Computed values

When a Sr-for-Ba substitution (SrBa) in cubic BaSnO<sub>3</sub> (#221) (1 out of 8) is calculated with DFT (PBEsol), the theoretical widest band gap in the vicinity of the Fermi level is 0.880 eV and the theoretical energy of the lowest unoccupied state relative to the highest occupied state is 0.880 eV. When undoped BaSnO3 (perovskite, Pm-3m) is measured, the band gap is 3.1 eV.
When the (0001) surface of C40 NbSi2 (P6222) (4.4 Å film) is calculated with DFT (PBE), the average DOS within approximately ±0.2 eV of the Fermi level is 0.764 states/eV per atom.
When HfTiO<sub>4</sub> (#18) is calculated with DFT (PBEsol), the unit cell dimension a is 4.705 Å, the b-axis lattice constant is 5.080 Å and the lattice constant c is 5.627 Å.
We ran DFT (PBEsol) on a (001)-oriented surface of lautite (CuAsS) (8.1 Å slab) and found that its average nearest-neighbor distance is 2.206 Å, its film thickness (nucleus to nucleus) is 6.982 Å and its minimum nearest-neighbour distance is 2.128 Å.